DFT results

TlGe2Se4 (Cm) / r²SCAN+rVV10 / computed minimum vertical band gap in the presence of SOC 1.36 eV